Calculated properties

N substituting for O close to the interface between amorphous Al₂O₃ and bixbyite In₂O₃(001) (7.2 Å from interface 1, on the bixbyite In₂O₃ side) was studied in HSE06 hybrid DFT (remark: one site in one model; shallow levels aren't counted; the defect moves or rebonds away from this site; a more oxidized form may be more stable), where its stable charge state with the Fermi level at the valence band maximum of bixbyite In₂O₃ equals 5 e.